First-principles data

- Si vacancy with 4 N in place of 4 C beside it near the interface of SiO2 on the polar faces of 4H-SiC, 3.2 Å into the 4H-SiC from its (0001) silicon-face interface with SiO₂ (interface 1): r2SCAN (remark: one site in one model; not checked against measurements) passivation reaction energy (negative if exothermic) exchanging atoms with N2 molecules and graphite (Fermi level at mid-gap of 4H-SiC) -12.57 eV